Simulation summary

With rev-vdW-DF2, we obtain for an ordered monolayer of the carboxylic acid C12H24O3 (R-COOH → RCOO* + H*, R = 11-hydroxyundecyl, H* on a surface anion) on pristine Cu2O(111) (3.23 molecules per nm², 1 per cell) (remark: this kind of calculation missed its lab check; such changes were mostly too negative; a non-stoichiometric surface may be more stable; protons moved, so the layer isn't quite the equation's product; includes a rearrangement of the surface) a work function shift relative to the uncoated surface, from the vacuum potential step in the absence of band bending of -1.13 eV.

With r2SCAN+rVV10 on rev-vdW-DF2 geometries, we obtain for an ordered monolayer of the thiol C6H6S (R-SH → RS* + H*, R = phenyl, H* on a surface anion) on unmodified HfO2(001) in the monoclinic phase (2.53 molecules per nm², 2 per cell) (remark: this kind of calculation missed its lab check; such changes were mostly too negative; includes a rearrangement of the surface) a work function shift relative to the uncoated surface, from the vacuum potential step in the absence of band bending of -0.68 eV.